DFT results

When the antipolar Pbca phase of ZrO₂ with In substituted on 6.25% of the cation sites and 1.56% of the O sites vacant for charge compensation (clamped to the polar phase's (001) plane at 0% biaxial strain, in its own lowest orientation, one quasi-random Zr30In2O63 cell) is calculated with DFT-r2SCAN (remark: not checked against measurements), the energy difference from the polar Pca2_1 film, E − E_film(Pca2_1) is -5.7 meV per formula unit.
We ran DFT-r2SCAN on antipolar orthorhombic (Pbca) ZrO2 with Er on 6.25% of the cation sites and compensating vacancies on 1.56% of the O sites (clamped to the polar phase's (111) plane at -2% biaxial strain, in its own lowest orientation, one quasi-random Zr30Er2O63 cell) (remark: not checked against measurements) and found that its energy difference from the polar Pca2_1 film, E − E_film(Pca2_1) is -7.3 meV per formula unit.
We ran DFT-r2SCAN on polar Pca2₁ HfO₂ containing Gd on 6.25% of cation sites together with compensating O-site vacancies on 1.56% of O sites (clamped to the polar phase's (111) plane at -1% biaxial strain, in its own lowest orientation, one quasi-random Hf30Gd2O63 cell) (remark: not checked against measurements) and found that its energy difference from the polar Pca2_1 film, E − E_film(Pca2_1) is 0.0 meV per formula unit.
We ran DFT (LDA) on monoclinic (P21/c) Hf0.5Zr0.5O2 with Ba on 3.12% of the cation sites and compensating vacancies on 1.56% of the O sites (clamped to the polar phase's (001) plane at +1% biaxial strain, in its own lowest orientation, one quasi-random Zr16Hf15BaO63 cell) (remark: not checked against measurements) and found that its energy difference from the polar Pca2_1 film, E − E_film(Pca2_1) is -28.8 meV per formula unit.
We ran r2SCAN+rVV10 on the antipolar Pbca phase of HfO₂ with Mg substituted on 6.25% of the cation sites and 3.12% of the O sites vacant for charge compensation (clamped to the polar phase's (001) plane at -2% biaxial strain, in its own lowest orientation, one quasi-random Hf30Mg2O62 cell) (remark: not checked against measurements) and found that its energy difference from the polar Pca2_1 film, E − E_film(Pca2_1) is -45.5 meV per formula unit.
We ran HSE06 on r2SCAN+rVV10 geometries on tetragonal (P42/nmc) ZrO2 with Ce on 12.5% of the cation sites (clamped to the polar phase's (001) plane at 0% biaxial strain, in its own lowest orientation, one quasi-random Zr28Ce4O64 cell) (remark: the same calculation in r2SCAN+rVV10 missed its lab check) and found that its energy difference from the polar Pca2_1 film, E − E_film(Pca2_1) is 20.3 meV per formula unit.
We ran r2SCAN+rVV10 on the antipolar Pbca phase of HfO₂ with Y substituted on 6.25% of the cation sites and 1.56% of the O sites vacant for charge compensation (clamped to the polar phase's (001) plane at -3% biaxial strain, in its own lowest orientation, one quasi-random Hf30Y2O63 cell) (remark: not checked against measurements) and found that its energy difference from the polar Pca2_1 film, E − E_film(Pca2_1) is -85.3 meV per formula unit.
When the antipolar Pbca phase of Hf₀.₅Zr₀.₅O₂ with Er substituted on 6.25% of the cation sites and 1.56% of the O sites vacant for charge compensation (clamped to the polar phase's (111) plane at +2% biaxial strain, in its own lowest orientation, one quasi-random Hf15Zr15Er2O63 cell) is calculated with DFT (LDA) (remark: not checked against measurements), the energy difference from the polar Pca2_1 film, E − E_film(Pca2_1) is -9.5 meV per formula unit.